hexagonal CoNi5 in P-62m, No. 189 by DFT (r2SCAN) → formation energy 0.0 eV per atom
orthorhombic SrCaHf2O6 in Pmn21, No. 31 by DFT (r2SCAN) → formation energy -3.6 eV per atom
tetragonal FeNb15O11 in P4/mmm, No. 123 by DFT (r2SCAN) → formation energy -1.7 eV per atom
triclinic LiMg8Zn4Ta7N20 in P1, No. 1 by DFT (r2SCAN) → formation energy -1.1 eV per atom
triclinic CuCoIn2Se5 in P1, No. 1 by r2SCAN+rVV10 → formation energy -0.5 eV per atom
monoclinic LaTm4OsTe4 in Cm, No. 8 by r2SCAN+rVV10 → formation energy -1.3 eV per atom
monoclinic ZrSn2O6 in P21/c, No. 14 by r2SCAN+rVV10 → formation energy -2.5 eV per atom
monoclinic GaHf3N5 in C2/m, No. 12 by DFT (r2SCAN) → formation energy -1.5 eV per atom
Ga2TaO3 in Cmcm by DFT (r2SCAN) → formation energy -1.9 eV per atom
V2GaSn in P4/mmm by DFT (r2SCAN) → formation energy -0.1 eV per atom
tetragonal Ti2AuGa in P4/mmm, No. 123 by DFT (r2SCAN) → formation energy -0.5 eV per atom
MnHf2TaN5 in P-1 by DFT (r2SCAN) → formation energy -1.4 eV per atom
monoclinic In2VAsSe6 in P21/m, No. 11 by r2SCAN+rVV10 → formation energy -0.6 eV per atom
monoclinic Li2Si2O5·10H2O in C2, No. 5 by r2SCAN+rVV10 → formation energy -1.5 eV per atom
rhombohedral V6CSb2Te2 in R-3m, No. 166 by DFT-PBEsol → formation energy -0.2 eV per atom
hexagonal Nb6Mn6Zn2GeSi3 in P-6, No. 174 by DFT (r2SCAN) → formation energy -0.4 eV per atom
orthorhombic CuCdO2 in Cmme, No. 67 by r2SCAN+U → formation energy -1.0 eV per atom
monoclinic La4AsO2 in C2/m, No. 12 by r2SCAN+rVV10 → formation energy -2.3 eV per atom
CuMgCrTe3 in Pmmm by r2SCAN+rVV10 → formation energy -0.3 eV per atom
monoclinic VSiF7 in P21/m, No. 11 by r2SCAN+U+rVV10 → formation energy -3.2 eV per atom
monoclinic PdGa2O3 in P2/m, No. 10 by DFT (r2SCAN) → formation energy -1.7 eV per atom
wurtzite BeTe by DFT (r2SCAN) → formation energy -0.5 eV per atom
Al2RhO5 in P4/mmm by DFT (r2SCAN) → formation energy -2.1 eV per atom
hexagonal SrO in P6222, No. 180 by DFT (r2SCAN) → formation energy -2.8 eV per atom; vs experiment: SrO (NaCl type, Fm-3m): formation enthalpy -592 kJ/mol, or -3.068 eV/atom (298 K)
orthorhombic TeF4 in C2221, No. 20, no spin by r2SCAN+rVV10 → formation energy -2.3 eV per atom; vs experiment: TeF4 (P212121): formation enthalpy -1032.2 kJ/mol, or -2.1396 eV/atom (298 K)
orthorhombic CrB2C2 in Pnnm, No. 58 by DFT (r2SCAN) → formation energy -0.1 eV per atom
triclinic CoPd2ZrO6 in P-1, No. 2 by r2SCAN+U → formation energy -1.7 eV per atom
orthorhombic BaSrZr2O6 in Cmmm, No. 65 by hybrid DFT (HSE06) → formation energy -3.4 eV per atom
monoclinic Ca4HfAs4 in C2/m, No. 12 by DFT (r2SCAN) → formation energy -1.3 eV per atom
Ca3Al2F12 in Ia-3d by DFT (r2SCAN) → formation energy -4.0 eV per atom
CsAg2F6 in P4/m by DFT (r2SCAN) → formation energy -1.7 eV per atom
monoclinic Ta5Ni6Sn6 in Cm, No. 8 by DFT (r2SCAN) → formation energy -0.2 eV per atom